Computed values

ZnCu<sub>2</sub>O<sub>4</sub> in R3m, neutral O monovacancy (site 2 of 4), 28-atom cell by r2SCAN+rVV10 => electronic density of states near the Fermi level (within about 0.4 eV) 0.567 states/eV per atom
Al<sub>2</sub>AgSrSi(010) slab in Imm2, 10.9 Å film by PBEsol => electronic density of states near the Fermi level (within about 0.2 eV) 0.367 states/eV per atom
Ba2MgAs2 in Cmc21, Sr substituting for Ba (7-fold site), 1 in 12 by PET-OMat-S (machine-learned potential) => ΔE<sub>sub</sub> -0.12 eV
calcium hafnate in Cmcm, Na substituting for Ca (4-fold site), 1 in 8 by r²SCAN => ΔE<sub>sub</sub> 5.05 eV
ordered Mg<sub>2.5</sub>Zn<sub>0.5</sub>In in C2/m, neutral In monovacancy, 32-atom cell by PBEsol => electronic density of states near the Fermi level (within about 0.4 eV) 0.404 states/eV per atom
CoTcCl6 in P-31m, neutral Tc-on-Cl antisite, 24-atom cell by rVV10 (remark: doubtful: the cell isn't fully relaxed) => calculated energy gap between occupied and unoccupied states 0.169 eV
ZrKSe<sub>2</sub>F in P2<sub>1</sub>/m, I substituting for Se (5-fold site), 1 in 16 by HSE06 (remark: doubtful: it includes the strain energy of another functional's geometry) => ΔE<sub>sub</sub> 0.66 eV
Re2S3Se in No. 2, atomically thin sheet, 2-layer stack by TASK => conduction band minimum below the vacuum level 4.41 eV
Ga<sub>4</sub>Mn<sub>2</sub>Y(101) slab in I4/mmm, 8.0 Å film by PBEsol => work function 4.67 eV
CoMn<sub>5</sub>(10-10) slab in P-62m, 11.1 Å film by PBEsol (remark: doubtful) => electronic density of states near the Fermi level (within about 0.2 eV) 1.095 states/eV per atom, degree of spin polarisation around E<sub>F</sub> 7.19 %, largest single-site spin moment (m<sub>max</sub>) 3.309 Bohr magnetons
NiLaN in P4<sub>2</sub>/mmc by optB88-vdW => electronic density of states near the Fermi level (within about 0.4 eV) 0.550 states/eV per atom
H<sub>3</sub>OBr in R3m by r2SCAN+rVV10 (remark: doubtful: it relaxed to a cell whose proportions differ from the given one's by over 8%) => conduction-band effective mass 0.35 m_0
Zn<sub>3</sub>MgCdO<sub>5</sub> in P1 by r²SCAN => photon energy at which the absorption coefficient reaches 10 μm⁻¹ 2.966 eV, reflectance at 589 nm 12.34 %, optical constant n at 589 nm 2.023, k (589 nm) 0.303, optical constant n at 193 nm 1.950, k (193 nm) 0.470
SnTaS<sub>2</sub>Se<sub>2</sub> in P-3m1, neutral Se monovacancy, 24-atom cell by rev-vdW-DF2 => electronic density of states near the Fermi level (within about 0.4 eV) 0.281 states/eV per atom
Sc<sub>4</sub>O in Pm-3m, neutral Sc monovacancy (12-fold site), 35-atom cell, O-rich by r²SCAN => defect formation energy -0.27 eV
Al<sub>6</sub>Ba<sub>5</sub> in P-6m2, Rb substituting for Ba (5-fold site), 1 in 15 by BEEF-vdW (remark: doubtful: it includes the strain energy of another functional's geometry) => ΔE<sub>sub</sub> 1.11 eV
ZnHf2O5 in Cmcm by PBEsol (remark: doubtful) => hole effective mass (harmonic mean over directions) 2.710 m_0
ordered ZnSe<sub>0.5</sub>Te<sub>0.5</sub> in Pmm2, neutral Te antisite on the Zn site (next to 4 Te), 24-atom cell, from the pure elements by r²SCAN => defect formation energy 3.39 eV
Ca5Mg in P-6m2, (11-20) surface, 7.6 Å film by MVS => work function 2.66 eV
Cu<sub>4</sub>Au<sub>3</sub>AgPt<sub>6</sub> in P1 by EAM (force field) => Voigt–Reuss–Hill shear modulus 53.67 GPa, Hill Young's modulus E<sub>H</sub> 148.3 GPa, highest zone-center phonon frequency of the computed cell 207.2 cm⁻¹, mixing energy relative to Pt<sub>3</sub>Ag<sub>2</sub>Cu<sub>2</sub> and Pt<sub>3</sub>Au<sub>2</sub>Cu<sub>2</sub> in the C2/m structure -4.150 meV per atom, ν<sub>H</sub> 0.382, v<sub>L</sub> (polycrystal) 3.991 km/s
Zn<sub>2</sub>HgMgTe<sub>4</sub>(11-20) slab in P3m1, 6.6 Å film by r²SCAN => calculated lowest direct band-gap energy E<sub>dir</sub> 2.160 eV
CuNiCoTi in F-43m, Rh substituting for Ni, 1 in 8 by r2SCAN+rVV10 => ΔE<sub>sub</sub> -0.58 eV
Y5ScAl4 in P4/mmm by PBEsol => electronic density of states near the Fermi level (within about 0.2 eV) 0.662 states/eV per atom, Voigt–Reuss–Hill shear modulus 35.93 GPa, Hill Young's modulus E<sub>H</sub> 90.30 GPa, elastic stiffness c11 88.28 GPa, elastic stiffness c12 45.50 GPa, elastic stiffness c13 53.56 GPa
LaRhGa, (10-10) film, about 12 Å thick (on the ordered crystal's own axes) by PBEsol => lattice constant a 4.165 Å, unit-cell parameter b 7.073 Å, mean nearest-neighbour distance 2.710 Å, height difference Δz between the highest and lowest atoms 10.97 Å